First-principles data

DFT (r2SCAN) gives KHoP4O12 [C2/c] a number of electrons in occupied 3p states per K atom of 6.0, a VBM-referenced center of mass of the occupied K 3p partial DOS of -11.09 eV, a number of electrons in occupied 5d states per Ho atom of 1.1, a VBM-referenced center of mass of the occupied Ho 5d partial DOS of -3.72 eV, a number of electrons in occupied 3p states per P atom of 1.1 and a VBM-referenced center of mass of the occupied P 3p partial DOS of -5.78 eV. DFT (r2SCAN) predicts that tetragonal LaPd12Bi3 [P4/mmm] has a number of electrons in occupied 6s states per Bi atom of 1.7, an occupied Bi 6s band center relative to the Fermi level of -11.49 eV, a number of electrons in occupied 6p states per Bi atom of 3.0 and an occupied Bi 6p band center relative to the Fermi level of -4.65 eV. DFT (r2SCAN) gives trigonal Cs3LuSb2O6 [P-3m1] a number of electrons in occupied 5s states per Sb atom of 1.3, a VBM-referenced center of mass of the occupied Sb 5s partial DOS of -6.66 eV, a number of electrons in occupied 5p states per Sb atom of 1.8, a VBM-referenced center of mass of the occupied Sb 5p partial DOS of -3.21 eV, a number of electrons in occupied 2p states per O atom of 5.1 and a VBM-referenced center of mass of the occupied O 2p partial DOS of -2.18 eV. DFT (r2SCAN) predicts that monoclinic Ba2Pd6GaBi [C2/m] has a number of electrons in occupied 4p states per Ga atom of 2.3, an occupied Ga 4p band center relative to the Fermi level of -2.71 eV, a number of electrons in occupied 6s states per Bi atom of 1.7, an occupied Bi 6s band center relative to the Fermi level of -11.53 eV, a number of electrons in occupied 6p states per Bi atom of 3.7 and an occupied Bi 6p band center relative to the Fermi level of -3.03 eV. DFT (r2SCAN) gives monoclinic Au3Sn3Sb [P21/m] a number of electrons in occupied 5d states per Au atom of 9.6, an occupied Au 5d band center relative to the Fermi level of -4.99 eV, a number of electrons in occupied 5s states per Sn atom of 1.7, an occupied Sn 5s band center relative to the Fermi level of -6.92 eV, a number of electrons in occupied 5p states per Sn atom of 2.5 and an occupied Sn 5p band center relative to the Fermi level of -3.38 eV. DFT (r2SCAN) gives tetragonal Y3MgAu2 [P4/mmm] a number of electrons in occupied 4d states per Y atom of 2.2, an occupied Y 4d band center relative to the Fermi level of -2.06 eV, a number of electrons in occupied 5d states per Au atom of 9.6 and an occupied Au 5d band center relative to the Fermi level of -5.05 eV. DFT (r2SCAN) predicts that TiNb2Sn [P4/mmm] has a number of electrons in occupied 5p states per Sn atom of 3.0 and an occupied Sn 5p band center relative to the Fermi level of -3.36 eV. r2SCAN+rVV10 gives rhombohedral Na2TlYI6 [R3] a number of electrons in occupied 6s states per Tl atom of 2.0, a VBM-referenced center of mass of the occupied Tl 6s partial DOS of -3.82 eV, a number of electrons in occupied 6p states per Tl atom of 1.0, a number of electrons in occupied 4d states per Y atom of 1.7, a number of electrons in occupied 5p states per I atom of 5.4 and a VBM-referenced center of mass of the occupied I 5p partial DOS of -1.45 eV. r2SCAN+rVV10 predicts that C12H10MgO5S [C2/c] has a number of electrons in occupied 3p states per S atom of 1.7 and a VBM-referenced center of mass of the occupied S 3p partial DOS of -7.62 eV. DFT (r2SCAN) gives tetragonal Ag2GaGeS4 [I-4] a number of electrons in occupied 4d states per Ag atom of 9.8, an occupied Ag 4d band center relative to the Fermi level of -4.17 eV, a number of electrons in occupied 4s states per Ga atom of 1.0, an occupied Ga 4s band center relative to the Fermi level of -9.30 eV, a number of electrons in occupied 4p states per Ga atom of 1.7 and a number of electrons in occupied 4s states per Ge atom of 1.6. DFT (r2SCAN) gives r-TiAl2 a number of electrons in occupied 3d states per Ti atom of 3.1, an occupied Ti 3d band center relative to the Fermi level of -1.74 eV, a number of electrons in occupied 3p states per Al atom of 2.3 and an occupied Al 3p band center relative to the Fermi level of -3.68 eV. DFT (r2SCAN) gives tetragonal Ti2CoPt9 [P4/mmm] a number of electrons in occupied 3d states per Ti atom of 2.8, an occupied Ti 3d band center relative to the Fermi level of -3.11 eV, a number of electrons in occupied 3d states per Co atom of 7.5, an occupied Co 3d band center relative to the Fermi level of -2.91 eV, a number of electrons in occupied 5d states per Pt atom of 8.9 and an occupied Pt 5d band center relative to the Fermi level of -3.77 eV. DFT (r2SCAN) predicts that Pt5InTe [P4/mmm] has a number of electrons in occupied 5s states per Te atom of 1.8, an occupied Te 5s band center relative to the Fermi level of -13.22 eV, a number of electrons in occupied 5p states per Te atom of 3.9 and an occupied Te 5p band center relative to the Fermi level of -5.73 eV. r2SCAN+rVV10 gives orthorhombic Ba2RhSb [Amm2] a number of electrons in occupied 5p states per Ba atom of 6.0, an occupied Ba 5p band center relative to the Fermi level of -14.12 eV, a number of electrons in occupied 4d states per Rh atom of 8.9, an occupied Rh 4d band center relative to the Fermi level of -1.66 eV, a number of electrons in occupied 5s states per Sb atom of 1.7 and an occupied Sb 5s band center relative to the Fermi level of -9.28 eV. r2SCAN+rVV10 predicts that C26H20N2O2S4 [P-1] has a number of electrons in occupied 2p states per N atom of 3.1, a VBM-referenced center of mass of the occupied N 2p partial DOS of -6.61 eV, a number of electrons in occupied 3p states per S atom of 4.0 and a VBM-referenced center of mass of the occupied S 3p partial DOS of -3.15 eV. DFT (r2SCAN) gives tetragonal HfMnIn5 [P4/mmm] a number of electrons in occupied 5d states per Hf atom of 3.2, an occupied Hf 5d band center relative to the Fermi level of -2.40 eV, a number of electrons in occupied 3d states per Mn atom of 5.7, an occupied Mn 3d band center relative to the Fermi level of -2.76 eV, a number of electrons in occupied 5s states per In atom of 1.1 and an occupied In 5s band center relative to the Fermi level of -5.99 eV.